Compound  Symmetry  Case  Theory  Remark  Result
monoclinic La2Cu2AsP  C2/m, #12  -  PBEsol  -  density of states within about 0.4 eV of the Fermi level 0.614 states/eV per atom; energy of mixing from LaCuP and LaCuAs in the P63/mmc structure 1.530 meV/atom
tetragonal ScPd9Ag2  P4/mmm, #123  neutral vacant Ag site (Va_Ag), simulation box of 24 atoms  HSE12s  -  density of states within about 0.4 eV of the Fermi level 0.598 states/eV per atom
Pt3Au  Pmmm  neutral Au-on-Pt antisite (next to 2 Au and 10 Pt), 32-atom cell  PBEsol  -  density of states within about 0.4 eV of the Fermi level 1.180 states/eV per atom
cubic Nb3Mo13  Pm-3m, #221  neutral vacant Mo site (Va_Mo) (site 1 of 4), simulation box of 32 atoms  PBEsol  doubtful  density of states within about 0.4 eV of the Fermi level 0.674 states/eV per atom
In3Ga2AlAs6  Pmm2  neutral Ga vacancy, 24-atom cell, from the pure elements  r2SCAN+SOC  doubtful: it includes the strain energy of another functional's geometry  defect formation energy 3.69 eV
Mg3RhCu2  P-3m1  (10-10) surface, 3.8 Å film  r2SCAN+D3(BJ)-ATM  -  surface energy 1.44 J/m²
orthorhombic IrPTe  Pmn2_1, #31  (010)-oriented surface, 14.7 Å thin film  r2SCAN  -  mean distance to the nearest neighbour 2.425 Å; distance between the film's outermost nuclei 14.39 Å; shortest distance between two atoms 2.293 Å
monoclinic YSc4AlN6  C2/m, #12  (100)-oriented surface, 14.2 Å thin film  HISS  doubtful: it includes the strain energy of another functional's geometry  surface energy 3.06 J/m²
orthorhombic TiW  Cmme, #67  (110)-oriented surface, 5.1 Å thin film  r2SCAN  -  work function 3.84 eV
hexagonal Sc4SnN2S  P-6m2, #187  neutral N on the S site (N_S), 32 atoms per supercell, pure elements as reference  BEEF-vdW  doubtful: it includes the strain energy of another functional's geometry  defect formation energy 1.41 eV
tetragonal BaNb7O9  P4/mmm, #123  Nb-site Na (Na_Nb) (site 1 of 3), 1 out of 14  HSE06  -  density of states within about 0.4 eV of the Fermi level 0.126 states/eV per atom
orthorhombic Pt4Pd3  Immm, #71  (100)-oriented surface, 6.9 Å thin film  r2SCAN+SOC  -  density of states within about 0.2 eV of the Fermi level 1.553 states/eV per atom